{"formula": "Si(001)-(2×1) with no spectator adsorbates around the reaction site", "case": "reaction SiCl3* → SiCl2* + Cl* (decomposition of an adsorbed fragment; the group's Cl moves to a surface Si atom that is two bonds from its site, and its Si atom bonds to a surface Si atom that is two bonds from its site) at the two atoms of one dimer (Si-SiCl3 and Si-Cl), 2.36 nm² surface cell", "xc": "r2SCAN+rVV10", "remark": "this method missed its lab check on barriers; a state with two lone dangling bonds may have a lower, spin-polarized form", "activation barrier [eV]": 0.89, "reverse activation barrier Ea(rev) [eV]": 1.54}
{"formula": "α-cristobalite SiO2(101) terminated by 4.9 non-geminal single silanol groups per nm²", "case": "reaction O-Si(SiCl3)Cl2* + H → O-Si(SiCl3)Cl* + HCl (ligand's removal by a hydrogen atom; following O-H* + Si2Cl6 → O-Si(SiCl3)Cl2* + HCl; the grafted Si is bonded to one O of the surface; SiCl3 = trichlorosilyl), 1.63 nm² surface cell", "xc": "HSE06-D3(BJ)//r2SCAN+rVV10", "remark": "not checked against measurements", "activation energy with respect to the adsorbed reactant [eV]": 0.63, "ΔE‡ measured from the infinitely separated reactants [eV]": 0.61, "reverse reaction barrier relative to the adsorbed product state [eV]": 0.72, "overall energy barrier including desorption (largest rise from any state to a later one) [eV]": 0.63}